Compound & Symmetry & Functional & Mixing enthalpy with respect to C2/m As$_{2}$Te$_{3}$ and C2/m As$_{2}$S$_{3}$ [meV/atom] \\
\hline
monoclinic ordered As$_{2}$Te$_{0.5}$S$_{2.5}$ & Cm & rev-vdW-DF2 & 7.738 \\